Formula & Space group & System & Method & Remark & Result \\
\hline
wurtzite ZnS with 16.7% Mg on the cation sublattice & - & 0 GPa, Zn40Mg8S48 quasirandom supercell, single configuration & DFT (PBEsol) & not checked against measurements & c-axis longitudinal speed of sound under open-circuit conditions 5.95 km/s \\
gas-phase dissociative electron attachment e⁻ + Hf(CF3)(NMe2)3 → Hf(CF3)(NMe2)2⁻ + NMe2 & - & - & PBE0-D3(BJ)//ωB97X-D3(BJ) & not checked against measurements & thermochemical threshold E_th(0 K) 3.81 eV \\
P21/c HfO2 with 6.25% of the cations replaced by Al and 6.25% by Ta & - & epitaxially strained to the (001) plane of the polar phase at -2% biaxial strain, in its own lowest-energy orientation, single Hf28Al2Ta2O64 SQS & DFT (PBEsol) & not checked against measurements & relative energy with respect to the ferroelectric Pca2_1 film -54.8 meV per formula unit \\
amorphous Ga-Zn oxide (Ga:Zn = 1:5) & - & Zn atom (bonded to 4 O; 3.52 Å from the defect) at an O vacancy with one H 2.3 Å away (charge -1; as H on metal; the missing O was bonded to 2 Ga and 1 Zn; the metals nearest to the vacant site are Ga at 1.6 Å, Ga at 1.8 Å, Zn at 2.5 Å, Zn at 2.9 Å and Zn at 3.3 Å) & LAK on r2SCAN geometries & such values missed their lab check; a learned potential made the glass; metals trap two of the electrons, and in HSE06 such forms are almost never as stable as charge +1 & C_Q(⁶⁷Zn) 11.6 MHz \\
AlN & - & Y–Ti defect pair (Y_Al–Ti_Al), charge 0, spin 1/2, about Cs symmetry, nucleus: Al with 4 N at 1.88 to 1.92 Å, 2.99 Å from the atom with the most spin & PBEsol on HSE06 geometries & the isotropic part lacks core polarization & isotropic ²⁷Al HFCC 27.4 MHz; ²⁷Al anisotropic hyperfine constant b (A∥ = a + 2b) 0.75 MHz \\
unfunctionalized RuAl(110) & - & ordered monolayer of the thiol C12H23F3S (R-SH → RS* + ½ H2, R = 12,12,12-trifluorododecyl) & optB88-vdW on rev-vdW-DF2 geometries & not checked against measurements; r2SCAN+rVV10's magnetism here may be an artefact; a small difference, which magnifies errors & ΔE per added molecule (3.19 → 3.99 molecules/nm², ΔE < 0 favorable) -4.1 eV \\
wurtzite GaN & P63mc & Ca on Ga's site next to interstitial Ga, charge +2 & r2SCAN meta-GGA & - & Bader charge on a single Ga atom at 3.2 Å from the defect centre 1.61 e; Bader charge on a single N atom at 3.3 Å from the defect centre -1.62 e; Ga Bader charge averaged over 2 atoms located 3.3 Å from the center of the defect 1.56 e; N Bader charge averaged over 2 atoms located 3.4 Å from the center of the defect -1.62 e; Bader charge on a single Ga atom at 3.7 Å from the defect centre 1.60 e \\
NiSi2 & Fm-3m, #225 & Nb_i migration & r2SCAN meta-GGA & not checked against measurements; a lower path may be missing & migration barrier in all three dimensions 5.43 eV; formation energy of the highest transition state for Nb migration, referenced to bulk Nb 5.68 eV \\
Ru60Ta15N25 (amorphous) & - & formed by rapid cooling of the melt & DFT (PBEsol) & its elements have begun to separate, so it may depend on the cell's size; a learned potential made the glass & g(E_F) 0.72 states/(eV atom) \\
amorphous In-Ga oxide (In:Ga = 1:2) & - & O atom (bonded to 2 In and 1 Ga; to 1 In and 2 Ga without the defect; 3.31 Å from the defect) at an O vacancy (charge +2; the missing O was bonded to 3 In and 1 Ga; nearest metals Ga at 2.3 Å, In at 2.3 Å, In at 2.4 Å, In at 2.7 Å and Ga at 2.9 Å) & r2SCAN meta-GGA & such values missed their lab check; a learned potential made the glass & ¹⁷O quadrupole coupling C_Q (eQV_zz/h) 2.93 MHz; EFG tensor asymmetry 0.62 \\
gaseous Ni(acac)2 & - & name: bis(acetylacetonato)nickel & G0W0@ωB97X-D3(BJ)//ωB97X-D3(BJ) & not checked against measurements; a ground state's spin is unsure; spin-contaminated & negative of the energy of occupied level 13 relative to vacuum, counted from the highest, degenerate levels grouped 13.0 eV; negative of the energy of occupied level 14 relative to vacuum, counted from the highest, degenerate levels grouped 13.1 eV; negative of the energy of occupied level 15 relative to vacuum, counted from the highest, degenerate levels grouped 13.4 eV; negative of the energy of occupied level 16 relative to vacuum, counted from the highest, degenerate levels grouped 13.5 eV; negative of the energy of occupied level 17 relative to vacuum, counted from the highest, degenerate levels grouped 13.6 eV; negative of the energy of occupied level 18 relative to vacuum, counted from the highest, degenerate levels grouped 14.2 eV \\
Q³ α-cristobalite SiO2(101) surface (4.9 SiOH nm⁻²) & - & band of the symmetric Mo-Cl stretch of Cl bonded to Mo (mixed with the skeletal bend at Mo bonded to two Cl, N and two O; one mode per cell) at the reacting site after the step O-MoOCl3* + NH3 → O-MoOCl2(NH2)* + HCl (earlier: MoOCl4 binds at O-H and loses Cl as HCl), A_cell = 1.6 nm² & rev-vdW-DF2 & the product may have lower forms & average length of the bonds undergoing the stretching vibration 2.393 Å \\
a Si dangling bond (backed by three Si) near the interface of SiO2 on Si(001) (model 3) & - & 0.8 Å into the Si from interface 2, total charge 0, reaction: Si• + H2O → Si-OH + H & r2SCAN+rVV10 & one path at one site in one model; the bonds that change differ from those named; the released atom ends up bonded, not free; an end point may not be fully relaxed; the path dips below its end; the products have a lower arrangement; not checked against measurements & back-reaction barrier, E_b,rev 0.80 eV \\
MgAl2O4 spinel & - & Bi-on-Al substitution & r2SCAN with HSE06 band edges & - & highest thermodynamically stable charge state 2 e; lowest value of q among the stable charge states -3 e \\
a-In-Ga-O (cation ratio In:Ga = 3:1) & - & O atom (bonded to 3 In and 1 Ga; to 3 In without the defect; 2.47 Å from the defect) at an O vacancy with one H 2.6 Å away (charge -1; as H on metal; the missing O was bonded to 3 In; the metals nearest to the vacant site are In at 1.6 Å, In at 2.2 Å, In at 2.5 Å, In at 2.8 Å and Ga at 3.0 Å) & r2SCAN meta-GGA & not checked against measurements; a learned potential made the glass; it may ionize in a larger cell; metals trap two of the electrons, and in HSE06 such forms are almost never as stable as charge +1; without the cell's charged background, about 0.2 eV higher per unit of positive charge; with the core hole its sign may differ & ΔE_B(O 1s, initial state) with respect to the pristine-film O average 0.08 eV; defect-induced initial-state shift in the O 1s binding energy of the same atom -0.04 eV \\
Pd_Mo substitutional defect in the outermost plane of the stepped Mo(321) facet & - & - & r2SCAN+rVV10 on rescaled rev-vdW-DF2 geometries & the same calculation in rev-vdW-DF2 missed its lab check on pure metals & substitution energy of Pd for Mo relative to bulk Pd and bulk Mo -0.77 eV; segregation energy E_seg with respect to the same type of site at a depth of 4.0 Å (negative if this site is favoured) -1.67 eV \\
pristine Cu(100) & - & N atom (bonded to O, and to 4 Cu of the surface) of intact adsorbed NO, θ = 0.99 nm⁻² & PBEsol ΔSCF on r2SCAN+rVV10 geometries & not checked against measurements & XPS chemical shift of N 1s vs. N bonded to 3 H in NH3(g) (adsorbate-free surface work function added) -1.34 eV \\
bare CoSi2(111), ending in a Si-Co-Si trilayer & - & ordered monolayer of the phosphonic acid C12H27O3P (R-PO(OH)2 → RPO3H* + ½ H2, R = dodecyl), grafting density 4.1 molecules/nm², 2 per simulation cell & BEEF-vdW on rev-vdW-DF2 geometries & this kind of calculation missed its lab check; such changes were mostly too negative; a proton has passed between the heads, so the equation gives their average form; includes a rearrangement of the surface & change in work function after coating (Δφ) -3.07 eV \\
amorphous Ga2O3 (a-Ga2O3) & - & O atom (neighbours Ga at 1.88 Å (which has 4 O), Ga at 1.91 Å (4 O), Ga at 2.20 Å (5 O), Ga at 2.20 Å (6 O); 3.96 Å from the defect) at an O vacancy holding one H (charge +1; as H on metal; the missing O was bonded to 3 Ga; nearest metals Ga at 1.8 Å, Ga at 2.1 Å, Ga at 2.4 Å, Ga at 3.2 Å and Ga at 3.5 Å) & r2SCAN ΔSCF & not checked against measurements; a learned potential made the glass; without the cell's charged background, about 0.2 eV higher per unit of positive charge & O 1s binding energy relative to the average for oxygen in the defect-free film 0.39 eV \\
Ga2Se2Te quintuple layer of α-In2Se3 type (Te-Ga-Se-Ga-Se from the top) & - & AbCaB phase, octahedral–octahedral, middle anion central, independently optimized lattice, zero at the polar form with the fourfold cation beneath & DFT (PBEsol) & not checked against measurements; rough, as the gap is nearly or fully closed; the gap closes away from the polar form, so it's sensitive to the k-mesh & energy relative to the polar form 226.59 meV per 5-atom cell \\
H-covered Si0.5Ge0.5(100) surface (2×1, 1 H on each dimer atom) & - & etch step (*Si)Ge(OH)3 + H2O(g) + H2O(g) → *SiH + Ge(OH)4(g) + H2O(g) (H2O breaking the last Ge-Si back bond, with a second H2O as the proton's relay; once the site has reacted with 2 H2O), Ge site with initial Ge-O bond lengths of 1.78, 1.79 and 1.80 Å and Ge-Si of 2.40 Å, cleavage of the 2.40 Å bond, 1.22 nm² surface cell & HSE06-D3(BJ)//r2SCAN+rVV10 with a CCSD(T) cluster correction & r2SCAN+rVV10 missed its lab check on barriers; one random arrangement of the alloy; the relay never takes the proton & E_act (adsorbed reactants → TS) 2.17 eV; TS energy relative to isolated reactants 1.32 eV \\
amorphous In-Ga oxide (In:Ga = 1:5) & - & defect-free, quenched sample 5 & HSE06 ΔSCF on r2SCAN geometries & such values missed their lab check; a learned potential made the glass & mean O 1s − In 3d core-level binding energy difference minus that of crystalline In2O3 0.41 eV; change in mean [BE(O 1s) − BE(Ga 2p)] vs. crystalline β-Ga2O3 -0.14 eV \\
ordered In0.25Al0.75P & P-43m, #215 & Ir-on-In substitution, alloy with an ordered atomic arrangement & r2SCAN with HSE06 band edges & - & highest thermodynamically stable charge state 2 e; lowest value of q among the stable charge states -1 e \\
ordered Hf0.5Zr0.5O2 & Pc, #7 & W–C defect pair (W_Hf–C_O), atomically ordered alloy, global-minimum geometry for each charge state q & HSE06 hybrid DFT & not checked against measurements & formation energy change ΔE_form of the defect in charge state 0 for a -1.5% hydrostatic change in cell volume -11 meV; formation energy change ΔE_form of the defect in charge state 0 for a +1.5% hydrostatic change in cell volume 2 meV; strain-induced shift in formation energy under -2% in-plane biaxial strain on (001), charge state q = 0 -25 meV; change in defect formation energy at -1% strain under uniaxial stress along [100], charge state 0 4 meV; change in defect formation energy at +1% strain under uniaxial stress along [100], charge state 0 -12 meV \\
Ge(111) with a monolayer of H (one on each outermost Ge atom) & - & etch step (*Ge)GeHF2 + HCl(g) → *GeH + GeHClF2(g) (HCl breaking the last Ge-Ge back bond), 1.25 nm² slab model & HSE06-D3(BJ)//r2SCAN+rVV10 & not checked against measurements & adsorption energy of the pre-reaction complex (negative if exothermic) -0.29 eV; overall reaction energy (isolated reactants to isolated products) 0.12 eV; energy of the adsorbed products relative to the separated reactants -0.13 eV; energy required to desorb the volatile reaction product 0.25 eV \\
ZnO & P63mc, #186 & Cu interstitial at the c-screw threading dislocation, b = [0001], u = [0001], lowest-energy core of those found, linear defect density 1/(10.4 Å) & dielectric-dependent r2SCAN hybrid on r2SCAN geometries & the same calculation in r2SCAN missed its lab check in Si & dislocation binding energy of the defect with charge +1, positive if attractive 2.69 eV \\
subsurface interstitial P under the Mo/Si-terminated tetragonal MoSi2(110) surface & - & 1.9 P atoms/nm², most stable site 2.15 to 4.3 Å deep & rev-vdW-DF2 & this method missed its lab check on pure metals; metastable, as a structure with a displaced host atom lies over 1 eV lower & E_abs = E(host + P) − E(host) − [E(PH3, gas) − 3/2 E(H2, gas)] 4.87 eV; energy with respect to surface-adsorbed P 6.60 eV \\
aqueous oxidation of the Si-Si bond of SiH2-SiH2 in the ring SiH2(SiH2)5 (a cluster model of amorphous silicon) by H2O2 & - & microsolvated by 3 additional H2O, c(etchant) = 1 mol/L, oxidation in multiple steps & LC-ωPBE-D3(BJ)/SMD//B3LYP-D4 & this method missed its lab check & G_rel of the reactant complex (RC) at 25 °C, with the infinitely separated reactants set to zero 29.8 kJ mol⁻¹; ΔG_IM relative to the sum of the isolated reactants (adduct intermediate, T = 25 °C) 112.4 kJ mol⁻¹; second transition-state free energy at 25 °C for silicon–oxygen bond formation with hydrogen transfer and cleavage of the Si–Si and O–O bonds, referenced to infinitely separated reactants 150.3 kJ mol⁻¹; G_rel of the product complex (25 °C, reference: infinitely separated reactants) -442.5 kJ mol⁻¹ \\
hydroxylated MgO(111), with 13.1 bridging OH per nm² & - & C atom (bonded to 3 H and C; one of 2 alike) of intact adsorbed ZnEt2, coverage 1.09 per nm² & r2SCAN ΔSCF on r2SCAN+rVV10 geometries & not checked against measurements & ΔBE(C 1s) relative to the C bonded to 3 H and C in gaseous diethylzinc -2.46 eV; initial-state part of the C 1s shift (relative to C bonded to 3 H and C in gaseous ZnEt2) -1.66 eV; core-hole screening (final-state) term of the C 1s binding energy shift w.r.t. C with 3 H and one C neighbors in gas-phase DEZ -0.80 eV \\
isolated Al2O3(001) slab of 6 cation layers built from the θ phase (C2/m) & - & Miller indices referred to a 11.8 × 2.9 × 5.6 Å cell, under -2% biaxial strain, clean surfaces & one-shot HSE06 on r2SCAN+rVV10 orbitals and geometries & not checked against measurements; the k-mesh can miss a band edge & IP (average of both sides) 9.60 eV; depth of the conduction band minimum below the vacuum level, averaged over both faces 4.55 eV \\
the gas-phase insertion GeCl4 + SiHCl → GeCl3SiHCl2 & - & - & ωB97M-V//ωB97X-D3(BJ) & this method missed its lab check on activation energies & enthalpy of the singlet transition state relative to the separated reactants at 298 K 4.3 kJ mol⁻¹ \\
amorphous In-Ga-Zn oxide (In:Ga:Zn = 3:1:1) & - & Zn atom (bonded to 4 O; 3.67 Å from the defect) at an O vacancy (charge 0; the missing O was bonded to 3 In; nearest metals In at 1.7 Å, In at 1.9 Å, In at 2.0 Å, In at 3.6 Å and Zn at 3.7 Å) & r2SCAN meta-GGA & not checked against measurements; a learned potential made the glass; with the core hole its sign may differ & ΔE_B(Zn 1s, initial state) with respect to the pristine-film Zn average 0.22 eV; defect-induced initial-state shift in the Zn 1s binding energy of the same atom 0.07 eV \\